PET-OMat-S (machine-learned potential) predicts that Sn-site Hf in cubic Ba₂SnTiO₆ in Fm3̄m (1 out of 4) has a substitution energy of -5.9 eV.
rVV10 predicts that Ge-site Ga (site 2 of 6) in trigonal Ge₃Si in P3m1 (1 out of 24) (remark: doubtful: it includes the strain energy of another functional's geometry) has a substitution energy of 0.1 eV.
MACE-MPA-0 (machine-learned potential) gives Al-site Ti (6-fold site) in orthorhombic InGaAl₂Sb₄ in P222 (1 out of 8) a substitution energy of -0.3 eV.
PET-OMat-S (machine-learned potential) predicts that Al-site Sc (site 3 of 6) in trigonal Al₃N₂P in P3m1 (1 out of 18) has a substitution energy of -1.2 eV.
BLYP+D3 predicts that Bi-site Sn in tetragonal Ga₂SbBi in I4̄2d (1 out of 8) (remark: doubtful) has a substitution energy of 0.1 eV.
rev-vdW-DF2 gives Se-site Br in trigonal WSSe in P3̄m1 (1 out of 8) a substitution energy of 1.3 eV.
PBE+D3(BJ) predicts that P substituting for Se (site 3 of 5) in Pt3TeSe5 in P3m1 (1 in 20) has a substitution energy of 0.4 eV.
PBEsol predicts that Hf-site Nb (site 1 of 2) in D024 HfPt₃ in P6₃/mmc (1 out of 8) has a substitution energy of 2.1 eV.